First-principles data

Crystal; System; Functional; Remark; Electric quadrupole interaction constant C_Q(⁶⁷Zn) [MHz]; EFG asymmetry parameter η
amorphous form of InGaZnO4; "Zn atom (bonded to 4 O; 2.82 Å from the defect) at interstitial H (charge +1; as a hydroxyl; nearest metals Ga at 2.4 Å, Zn at 2.4 Å, Zn at 2.5 Å, Zn at 2.8 Å and Ga at 2.9 Å)"; r2SCAN; "such values missed their lab check; a learned potential made the glass"; 23.9; 0.05